With transition-state theory on rev-vdW-DF2//r²SCAN+rVV10, we obtain for the reaction N-[C6H12BO2]* + MoCl5 → N-MoCl4* + [C6H12BO2]Cl at a full inhibitor layer of pinacolborane (bound by HBpin + H* → BC6H12O2* + H2; 1.7 per nm²) on NH2/NH-terminated amorphous Si3N4 (4.3 NH2/nm², 4.3 NH/nm²) (1.16 nm² surface unit cell, gas-phase pressure of 10 Pa) (remark: not checked against measurements; its edge-sharing tetrahedra may be unusually reactive; one patch of a glass that a learned potential made; the slab has a lower form; with estimated vibrations) a log10 of the first-order rate constant for reaction of the adsorbed species, in s⁻¹, at 400 °C of -4.1.

With HSE06 hybrid DFT, we obtain for interstitial Pt in diamond cubic Si in Fd-3m (charge +1, spin 1/2, about C2h symmetry, nucleus: Si with 4 Si at 2.36 to 2.37 Å, 5.96 Å from the atom with the most spin, mean of 4 alike) (remark: probably depends on the cell's size) a N↑ − N↓ in the atom's Voronoi cell of 0.013 electrons, a p-orbital spin population in the atom's PAW sphere of 0.006 electrons and an atomic d spin population ρd (PAW sphere) of 0.001 electrons.

With HSE06 on r²SCAN geometries, we obtain for an O vacancy (charge +1; the missing O was bonded to 1 Ga and 3 Zn; nearest metals Ga at 1.6 Å, Zn at 2.0 Å, Zn at 2.1 Å, Zn at 2.3 Å and Zn at 3.3 Å) in amorphous mixed oxide of indium, gallium and zinc in the atomic proportions 1:1:2 (remark: not checked against measurements; a learned potential made the glass; this form is never the stable one in HSE06) a standard deviation of the complete electron paramagnetic resonance line shape from hyperfine coupling to indium, gallium and hydrogen nuclei of 49.6 mT, a standard deviation of the complete electron paramagnetic resonance line shape from hyperfine coupling to all indium, gallium and hydrogen nuclei but the single largest contributor of 7.9 mT and an effective fraction of the ~160-atom cell over which the spin is delocalised (participation ratio) of 0.051.

Calculations on aqueous [Co(OH)3(H2O)]⁻ (distorted tetrahedral, quartet) with ωB97M-V/SMD//B3LYP-D4 with no outer waters yield a Wiberg index for the cobalt–hydroxide bond of 0.33 and a Wiberg bond index between cobalt and the aqua ligand of 0.13.